DFT results

| Compound | Theory | Remark | Standard deviation over sites of the lowest single-hop barrier (charge +1, F moves to another place) [eV] |
|---|---|---|---|
| fluorine substituting for oxygen in amorphous indium gallium zinc oxide (In:Ga:Zn = 1:1:4) | HISS | a learned potential made the glass; not checked against measurements; a lower hop is often missed; one hop doesn't show how mobile it is | 0.73 |